Simulation summary

Crystal & Case & Theory & Remark & Segregation energy from a substitutional site in bulk Cu (negative if bound) [eV] \\
\hline
Bi at the Σ3 (112)[1-10] symmetric tilt grain boundary in fcc Cu & substituting for Cu 3.2 Å from the boundary plane, one solute atom per 0.63 nm² & r²SCAN & this method missed its lab check & -0.48 \\